We ran PBEsol on HSE06 geometries on substitutional Nb on the Zr site paired with substitutional Ga on the Zr site in monoclinic ZrO2 (charge -1, spin 1/2, about C1 symmetry, nucleus: Nb with 7 O at 1.99 to 2.28 Å, part of the defect and with the most spin) (remark: not checked against measurements) and found that its eQV_zz/h of the ⁹³Nb nucleus is 109 MHz.